Calculated properties

Q: What does rigid-ion Morse (force field) give for tetragonal CaSrSn₂O₆ (P4/mmm)?
A: The volume is 13.2 Å³ per atom.

Task: estimate the PBE+D3(BJ) result for PbSiP2 (P3m1) (-1% biaxial strain in the (0001) plane).
Answer: energy relative to the unstrained cell 2.240 meV/atom and mean in-plane stress, positive in tension -1.339 GPa

Q: What does CHGNet 0.3.0 (machine-learned potential) give for hexagonal CaGa₂P₂ (P6₃/mmc)?
A: The lowest optical phonon at the zone centre (negative if imaginary) is 36.95 cm⁻¹.

Q: What does LDA give for orthorhombic H₃AlO₃ (P2₁2₁2₁) (+1% biaxial strain in the (001) plane)?
A: The mean electron effective mass is 0.43 electron masses.

Task: estimate the PBE0+D4 result for w-BN (+1% uniaxial strain along [0001]).
Answer: calculated band gap 7.28 eV
Experiment gives unstrained BN (hexagonal, P63/mmc) a band gap of 6.4 eV (approximate).

Q: What does PBEsol give for hexagonal W₂Mn₃Si (P6₃/mmc)?
A: The density of states within about 0.4 eV of the Fermi level is 1.076 states/eV per atom, the spin polarisation near the Fermi level is 31.48 % and the largest spin moment on one atom is 1.219 μB.

Q: What does PET-OMat-S (machine-learned potential) give for TaCu2 (Fd-3m)?
A: The volume is 13.7 Å³ per atom.

Q: What does PBEsol give for orthorhombic Sr₂Ca₂As₂O (Cmm2) (+1% biaxial strain in the (100) plane)?
A: The mean electron effective mass is 0.27 electron masses.

Q: What does PBEsol give for tetragonal MnFe₂Ni₃ (P4/mmm) (-0.5% biaxial strain in the (001) plane)?
A: The net magnetic moment is 1.28 μB per atom.

Task: estimate the MS2 result for Li2NbSe2 (P-4m2) (P-4m2 order with 100% unlike pairs) (remark: doubtful: it includes the strain energy of another functional's geometry).
Answer: energy relative to the P-4m2 order with 67% unlike pairs -5.151 meV/atom

Q: What does GFN1-xTB (tight binding) give for Ti2NbVN4 (Pmmm) (-2% biaxial strain in the (001) plane)?
A: The energy relative to the unstrained cell is 9.859 meV/atom and the mean in-plane stress, positive in tension is -9.326 GPa.

Task: estimate the PBEsol result for trigonal ordered ZnS₀.₇₅Se₀.₂₅ (P3m1) (+1% uniaxial strain along [11-20]).
Answer: mean transverse strain -0.301 %